| Compound | Case | Functional | Remark | Result |
|---|---|---|---|---|
| a-InGaZnO4 (low density, 4.75 g/cc) | In atom (neighbours O at 2.02, 2.04, 2.16, 2.21 and 2.41 Å; nearest metal Ga at 3.11 Å; 4.9 Å from the defect) at an O vacancy (charge +1; the missing O was bonded to 1 In and 3 Zn; nearest metals In at 2.1 Å, Zn at 2.1 Å, Zn at 2.4 Å, Zn at 3.0 Å and Zn at 3.1 Å) | LAK on r2SCAN geometries | a learned potential made the glass; it may ionize in a larger cell; this form is never the stable one in HSE06 | s-orbital spin population in the atom's PAW sphere 0.004 electrons; p-projected spin density integrated over the atomic PAW sphere 0.003 electrons; net spin of d character in the atom's projector augmented-wave sphere 0.001 electrons |
| NH2/NH-terminated β-Si3N4(0001) (6.0 and 6.0 nm⁻², respectively) | etch step (*N)SiF3 + H2O(g) → *NH + SiF3(OH)(g) (H2O breaking the last Si-N back bond; once the site has reacted with 2 HF; the site also has a dative bond), 1.50 nm² supercell | transition-state theory on ωB97M-V//r2SCAN+rVV10 | r2SCAN+rVV10 missed its lab check on barriers; the reference surface relaxed to a lower form | log10 of the gas-surface reaction rate per open site in s⁻¹ at 1 Torr and 25 °C, gas phase as the initial state -10.1; log10 of the gas-surface reaction rate per open site in s⁻¹ at 1 Torr and 250 °C, gas phase as the initial state -5.2; log10 of the gas-surface reaction rate per open site in s⁻¹ at 1 Torr and 600 °C, gas phase as the initial state -2.5; log10 of the unimolecular rate constant in s⁻¹ at 25 °C, adsorbed state to transition state -7.3; log10 of the unimolecular rate constant in s⁻¹ at 250 °C, adsorbed state to transition state 0.8; log10 of the unimolecular rate constant in s⁻¹ at 600 °C, adsorbed state to transition state 5.1 |
| gas-phase protolysis CoCp(CO)2 + HI → CoI(CO)2 + CpH | - | ωB97M-V//ωB97X-D3(BJ) | this method missed its lab check on activation energies | activation enthalpy at 298 K relative to the separated reactants on the triplet surface 56.6 kJ mol⁻¹ |
| dissociative attachment process e + GaCl2(AsH3) → Cl⁻ + GaCl(AsH3) in the gas phase | - | B2GP-PLYP-D3(BJ)//ωB97X-D3(BJ) | not checked against measurements | thermochemical threshold at 0 K -1.25 eV |
| amorphous SiO2 with a methylated surface, used as a model of SiOCH, having 2.8 Si-CH3 and 1.4 OH per square nanometer | reaction Ru(dmbd)(CO)3 → Ru(dmbd)(CO)2* + CO (Ru(dmbd)(CO)3 = tricarbonyl(2,3-dimethylbutadiene)ruthenium) at a full inhibitor layer of acetic acid (bound by AcOH + OH* → C2H3O2* + H2O; 0.7 per nm²), surface cell area 1.45 nm² | rev-vdW-DF2//r2SCAN+rVV10 | not checked against measurements; one patch of a glass that a learned potential made; the slab may have a lower form | reaction energy to the adsorbed products, relative to the separated reactants 1.09 eV; net reaction energy with reactants and products at infinite separation 1.30 eV |
| Pbcn Hf0.5Zr0.5O2 (100) slab in vacuum (6 cation layers) | indexing cell: 4.9 × 5.7 × 5.2 Å, cation order: alternating Hf/Zr planes, biaxial strain: +1.5%, adsorbates: none | one-shot HSE06 on r2SCAN+rVV10 orbitals and geometries | not checked against measurements | specific surface energy (mean of both faces, relative to the equally strained crystal) 1.75 J/m2; E_rel (ref. bulk m-phase, P21/c, at zero strain) 642.0 meV per cation; energy of the equally strained parent crystal relative to the unstrained bulk monoclinic (P21/c) phase 85.5 meV per cation |
| bare, unpassivated (110) RuAl | O atom (in Cl3OW; bonded to W, and to Al of the surface) of reacted WOCl4 (split into Cl3OW (on Al and Ru) and Cl (on Al and Ru)), areal coverage of 1.00 per square nanometer | RPBE ΔSCF on r2SCAN+rVV10 geometries | not checked against measurements; other products may be lower | O 1s binding energy shift relative to O bonded to W in gas-phase WOCl4 (work function of the adsorbate-free surface added) -3.79 eV |
| amorphous Ga-Zn oxide (Ga:Zn = 5:1) | Ga atom (bonded to 5 O; 3.79 Å from the defect) at an O vacancy (charge 0; the missing O was bonded to 2 Ga and 2 Zn; nearest metals Ga at 1.5 Å, Ga at 1.7 Å, Zn at 2.5 Å, Zn at 2.6 Å and Ga at 3.3 Å) | r²SCAN | not checked against measurements; a learned potential made the glass; with the core hole its sign may differ | Ga 1s binding energy shift in the initial-state approximation, relative to the Ga mean in the pristine film -0.22 eV; Ga 1s binding energy shift in the initial-state approximation, relative to the same atom without the defect -0.17 eV |